With PBEsol, we obtain for monoclinic InAl$_{2}$As$_{2}$P (Pm) a volume of 23.6 Å³/atom. With PBEsol, we obtain for Y2SiMoO8 (I-4) a volume of 11.4 Å³/atom. With PET-OMat-S (machine-learned potential), we obtain for hexagonal TiIrGe (P-6m2) (-0.75% [0001] uniaxial strain) a volume of 15.2 Å³/atom. Calculations on orthorhombic BaZrS$_{3}$ (Cmmm) with PET-OMat-S (machine-learned potential) yield a volume of 25.9 Å³/atom. With r2SCAN+SOC, we obtain for cubic Ca$_{2}$AgIn (Fm-3m) a volume of 26.7 Å³/atom. With PBEsol, we obtain for tetragonal V$_{6}$WPt (I4/mmm) a volume of 13.4 Å³/atom. With r2SCAN, we obtain for tetragonal Sr$_{4}$ZnAl (P4/mmm) a volume of 38.1 Å³/atom. With r2SCAN+D3(BJ), we obtain for tetragonal CaAcGaO$_{4}$ (I4mm) a volume of 13.2 Å³/atom.